PBEsol on HSE06 geometries predicts that a Sc dopant on a Ga site adjacent to a Mn dopant on a Ga site in wurtzite gallium mononitride (charge 0, spin 2, about Cs symmetry, nucleus: Ga with 4 N at 1.94 to 1.95 Å, 3.13 Å from the atom with the most spin, mean of 2 alike) has a ⁶⁹Ga quadrupole coupling constant of -2.81 MHz and a net unpaired spin inside the atomic Voronoi polyhedron of 0.014 electrons.
DD-PBE0 on HSE06 geometries gives a B dopant on a Si site adjacent to an Al dopant on a Si site in beta-trisilicon tetranitride (charge -1, spin 1/2, about Cs symmetry, nucleus: N with 3 Si at 1.73 to 1.75 Å, 2.84 Å from the atom with the most spin, mean of 2 alike) an isotropic ¹⁴N hfcc of 4.46 MHz, a dipolar hyperfine coupling T of ¹⁴N (A∥ = A_iso + 2T) of 3.68 MHz, a quadrupolar coupling constant C_Q for nitrogen-14 of -1.73 MHz and a net unpaired spin inside the atomic Voronoi polyhedron of 0.062 electrons.